Calculated properties

DFT (r2SCAN) gives LuInF6 (space group P2_1/m) an incompressibility of 89 GPa.
BEEF-vdW, on RPBE's structures gives the Y2Pd6B (112) surface (space group P4/mmm) (slab: large) an adsorption energy ΔE_O calculated with the BEEF-vdW functional of -2.28 eV.